Calculated properties

When POF (P21) is calculated with MS-B86bl (remark: doubtful), the electron band mass is 1.51 m_e. We ran PBEsol on Co4PtNi3 (C2/m) and found that its net spin moment is 1.16 Bohr magnetons per atom. When PdCuBiSeS (No. 36) is calculated with r2SCAN, the volumetric mass density is 7.748 g cm⁻³, the mean nearest-neighbour (NN) spacing is 2.416 Å, the a-axis length is 4.025 Å, the b-axis lattice constant is 16.33 Å, the length of lattice vector c is 6.392 Å and the avg. NN distance at the Bi site (4 neighbors) is 2.704 Å. We ran r2SCAN on WO3 (P-421m) (+1% biaxial strain in the (110) plane) (remark: doubtful) and found that its harmonic mean of the directional hole effective masses is 1.650 m_e.